Relaxed structures from a DFT study of Al on C's site next to Be on C's site in C (Fd-3m)

They can include metastable forms, forms that only their symmetry keeps from distorting, and reference structures, such as a clean host or a free molecule. Many lattices were held, and may come from another functional. Learned potentials proposed many of the starting structures, and made any amorphous part.

A supercell with the defect (1 Al, 1 Be and 214 C atoms, charge +1, net moment 2 μB), relaxed in HSE06:
216
Lattice="0 0 10.6793 0 -10.6793 0 10.6793 0 0" pbc="T T T"
C 4.005 -10.234 0.448
C 0.449 -6.669 0.448
C 4.008 -6.668 0.45
C 2.224 -4.89 0.445
C 5.778 -4.898 0.45
C 9.344 -4.895 0.448
C 0.436 -3.108 0.436
C 4 -3.114 0.445
C 2.219 -1.325 0.435
C 5.779 -1.339 0.449
C 7.534 -10.231 0.484
C 0.524 -10.127 0.524
C 5.777 -8.453 0.456
C 2.25 -8.433 0.454
C 9.341 -8.424 0.484
C 7.563 -6.667 0.456
C 7.543 -3.14 0.454
C 9.237 -1.414 0.524
C 3.121 -9.34 1.339
C 1.34 -7.555 1.34
C 4.892 -7.561 1.341
C 3.114 -5.779 1.336
C 6.67 -5.782 1.341
C 10.235 -5.78 1.339
C 1.331 -3.997 1.33
C 4.889 -4.004 1.336
C 8.45 -4.011 1.339
C 3.107 -2.221 1.33
C 6.665 -2.23 1.34
C 10.22 -2.22 1.33
C 1.33 -0.43 1.33
C 4.89 -0.446 1.339
C 6.653 -9.344 1.36
C 10.237 -9.315 1.364
C 8.454 -7.543 1.36
C 8.425 -0.448 1.364
C 2.235 -10.228 2.235
C 5.773 -10.234 2.239
C 9.343 -10.233 2.237
C 4.008 -8.451 2.231
C 7.561 -8.451 2.237
C 0.454 -8.433 2.249
C 2.229 -6.667 2.228
C 5.784 -6.674 2.231
C 9.344 -6.663 2.239
C 0.445 -4.89 2.224
C 4.003 -4.893 2.226
C 7.561 -4.898 2.232
C 2.22 -3.11 2.22
C 5.777 -3.118 2.229
C 9.338 -3.125 2.235
C 0.436 -1.326 2.218
C 4 -1.335 2.224
C 7.543 -1.344 2.249
C 1.339 -9.34 3.12
C 4.891 -9.344 3.122
C 8.452 -9.342 3.122
C 3.116 -7.562 3.116
C 6.673 -7.563 3.122
C 10.235 -7.553 3.127
C 1.336 -5.779 3.114
C 4.894 -5.784 3.117
C 8.454 -5.781 3.122
C 3.112 -4.002 3.112
C 6.671 -4.006 3.116
C 10.233 -4.006 3.116
C 1.331 -2.221 3.107
C 4.89 -2.226 3.114
C 8.45 -2.229 3.121
C 3.116 -0.444 3.116
C 6.663 -0.446 3.127
C 10.233 -0.444 3.115
C 0.448 -10.234 4.005
C 4.006 -10.234 4.006
C 7.563 -10.236 4.009
C 2.232 -8.451 4.007
C 5.785 -8.454 4.009
C 9.346 -8.453 4.009
C 0.45 -6.668 4.008
C 4.007 -6.674 4.007
C 7.565 -6.675 4.009
C 2.226 -4.893 4.003
C 5.784 -4.897 4.007
C 9.344 -4.896 4.006
C 0.445 -3.114 4
C 4.003 -3.116 4.003
C 7.561 -3.122 4.008
C 2.224 -1.335 4
C 5.778 -1.34 4.008
C 9.344 -1.338 4.005
C 3.123 -9.344 4.891
C 6.674 -9.347 4.897
C 10.24 -9.344 4.893
C 1.342 -7.561 4.892
C 4.897 -7.565 4.897
C 8.457 -7.564 4.897
C 3.117 -5.784 4.893
C 6.675 -5.787 4.897
C 10.237 -5.782 4.891
C 1.337 -4.004 4.889
C 4.894 -4.007 4.893
C 8.454 -4.013 4.891
C 3.114 -2.226 4.889
C 6.671 -2.232 4.892
C 10.235 -2.229 4.89
C 8.454 -0.45 4.893
C 1.339 -0.446 4.89
C 4.892 -0.448 4.892
C 2.239 -10.234 5.772
C 5.78 -10.239 5.78
C 9.352 -10.241 5.779
C 0.457 -8.453 5.777
C 4.01 -8.454 5.785
C 7.565 -8.455 5.785
C 2.231 -6.674 5.784
C 5.787 -6.676 5.786
C 9.349 -6.67 5.78
C 0.45 -4.898 5.778
C 4.007 -4.897 5.784
C 7.565 -4.9 5.785
C 2.229 -3.118 5.777
C 5.784 -3.121 5.784
C 9.345 -3.129 5.772
C 0.449 -1.339 5.778
C 4.008 -1.34 5.778
C 7.564 -1.347 5.777
C 8.462 -9.351 6.657
C 1.36 -9.344 6.653
C 4.897 -9.347 6.674
C 3.123 -7.563 6.673
C 6.678 -7.568 6.677
C 10.252 -7.548 6.658
C 1.342 -5.782 6.67
C 4.897 -5.787 6.674
C 8.457 -5.787 6.674
C 3.117 -4.006 6.671
C 6.673 -4.013 6.673
C 10.236 -4.017 6.663
C 8.455 -2.25 6.653
C 1.341 -2.23 6.665
C 4.892 -2.232 6.67
C 6.659 -0.462 6.658
C 10.24 -0.451 6.668
C 3.127 -0.446 6.663
C 7.542 -10.268 7.541
C 0.485 -10.231 7.534
C 9.378 -8.431 7.541
C 0.455 -3.139 7.543
C 9.341 -1.375 7.534
C 2.25 -1.344 7.543
C 4.01 -10.236 7.562
C 2.237 -8.451 7.561
C 5.785 -8.455 7.565
C 0.457 -6.667 7.563
C 4.01 -6.675 7.564
C 7.565 -6.675 7.565
C 2.232 -4.898 7.561
C 5.785 -4.9 7.564
C 9.347 -4.899 7.562
C 4.008 -3.122 7.561
C 7.561 -3.127 7.561
C 5.777 -1.347 7.563
C 10.356 -9.308 8.418
C 1.339 -4.011 8.449
C 10.238 -2.254 8.425
C 3.121 -2.229 8.449
C 8.418 -0.567 8.418
C 1.364 -0.448 8.425
C 6.657 -9.351 8.461
C 3.123 -9.342 8.452
C 4.897 -7.564 8.457
C 1.36 -7.543 8.454
C 8.461 -7.547 8.461
C 3.123 -5.781 8.454
C 6.674 -5.787 8.457
C 10.24 -5.783 8.454
C 4.891 -4.013 8.454
C 8.453 -4.013 8.452
C 6.654 -2.25 8.454
C 4.893 -0.45 8.454
Be 8.781 -9.671 8.781
C 0.524 -1.414 9.237
C 2.237 -10.233 9.342
C 4.01 -8.453 9.346
C 0.485 -8.424 9.341
C 2.239 -6.663 9.344
C 5.78 -6.67 9.349
C 0.448 -4.895 9.343
C 4.006 -4.896 9.344
C 7.563 -4.899 9.346
C 2.235 -3.125 9.338
C 5.773 -3.129 9.344
C 9.343 -3.127 9.343
C 7.534 -1.375 9.341
C 4.005 -1.338 9.344
C 5.779 -10.241 9.351
C 7.541 -8.431 9.378
C 9.351 -6.669 9.351
Al 9.899 -0.109 9.898
C 1.364 -9.315 10.237
C 4.893 -9.344 10.239
C 3.127 -7.553 10.235
C 10.24 -7.559 10.239
C 1.339 -5.78 10.235
C 4.892 -5.782 10.237
C 8.454 -5.783 10.239
C 3.116 -4.006 10.233
C 6.663 -4.017 10.235
C 10.233 -4.006 10.233
C 8.425 -2.254 10.238
C 1.33 -2.22 10.219
C 4.89 -2.229 10.235
C 6.668 -0.451 10.24
C 3.116 -0.443 10.233
C 6.658 -7.548 10.251
C 8.418 -9.308 10.355
